We ran WC on K2NaSb in P63mc (remark: doubtful: it includes the strain energy of another functional's geometry) and found that its energy relative to the composition-weighted average of Na₃Sb and K₃Sb in their P63/mmc forms is 35.12 meV atom⁻¹.